Calculated properties

crystal  space group  functional  result  experimental value
C  Fd-3m  HSE  TO phonon at Γ 1372 cm⁻¹; LO phonon at Γ 1372 cm⁻¹  zone-centre TO phonon = 1332 cm⁻¹ (diamond, 300 K, Raman), zone-centre LO phonon = 1332 cm⁻¹ (diamond)
polydymite (trinickel tetrasulfide)  -  AM05  lattice constant a 9.304 Å  a = 9.48 Å